| formula | symmetry | system | theory | remark | result | experiment |
|---|---|---|---|---|---|---|
| La2NiPtO6 | C2/m | spins 120° spiral | WC | - | maximum local spin moment 1.399 Bohr magnetons; relative energy E_rel (ferromagnetic start = 0) -6.610 meV per Ni atom | - |
| Cs4CrTe4 | I-42m | - | HSE03 | - | maximum local spin moment 2.876 Bohr magnetons | - |
| CaSc2FeO6 | R-3 | - | HSEsol | - | maximum local spin moment 2.034 Bohr magnetons | - |
| KMnBiCl6 | P312 | spins ferromagnetic | HSE06 | - | maximum local spin moment 4.577 Bohr magnetons | - |
| alpha-MnSO4 | - | +1.5% shear strain between [010] and [100] | LDA+U | - | maximum local spin moment 4.645 Bohr magnetons | unstrained MnSO4 (orthorhombic, Cmcm): ordered moment 4.8 μB (for Mn, 4.2 K) |
| RbCuInF6 | P312 | - | rSCAN | - | maximum local spin moment 0.785 Bohr magnetons | - |
| Ca3Fe2PbO9 | P-3m1 | on the lattice of Ba3Fe2PbO9 | HSE06 | - | maximum local spin moment 3.755 Bohr magnetons | - |
| H6VO3F3 | R3m | at 6 GPa | v2-sregTM | - | maximum local spin moment 1.819 Bohr magnetons | - |
| Sc4CoCu3 | P4/mmm | - | r2SCAN | doubtful | maximum local spin moment 1.321 Bohr magnetons | - |
| wurtzite MnS | - | spins up-up-down-down | HSE12s | - | maximum local spin moment 4.548 Bohr magnetons | MnS (wurtzite, P63mc): ordered moment 5 μB (for Mn) |
| CoPt2Pd | P4/mmm | spins 90° spiral | WC | - | maximum local spin moment 1.905 Bohr magnetons | - |
| CaMnTeSO8 | P3m1 | - | PBEsol+SOC | - | maximum local spin moment 4.432 Bohr magnetons; maximum absolute local orbital moment 0.001 Bohr magnetons | - |